First-principles data

We ran HSE06 on an ultrathin sheet of SnGeSe₂ (remark: doubtful: the k-points may have missed a band edge, or a crossing of bands) and found that its ionization potential (IP) is 5.08 eV.
We ran PBEsol on a sheet of LaLuGeI2 (remark: doubtful) and found that its ionization potential (IP) is 4.56 eV.
We ran HSE06 on an ultrathin sheet of GST-124 (remark: doubtful: the step to a band edge, which was taken from another method's bands, may not hold here) and found that its ionization potential (IP) is 4.83 eV.
When an ultrathin sheet of zirconium(IV) sulfide is calculated with LDA, the ionization potential (IP) is 6.45 eV.
When an ultrathin sheet of MoSeTe (+1.5% biaxial strain in its plane) is calculated with AM05 (remark: doubtful), the ionization potential (IP) is 4.92 eV.
We ran PBE on an ultrathin sheet of NiIBr (+1% biaxial strain in its plane) (remark: doubtful) and found that its ionization potential (IP) is 5.11 eV.
When an ultrathin sheet of Mo₂SeS₃ (+2.4% uniaxial strain along a shortest lattice vector) is calculated with PBEsol (remark: doubtful), the ionization potential (IP) is 5.60 eV.
We ran PBEsol on an ultrathin sheet of GeSb₂SeTe₃ (+1% uniaxial strain along a shortest lattice vector) (remark: doubtful) and found that its ionization potential (IP) is 5.82 eV.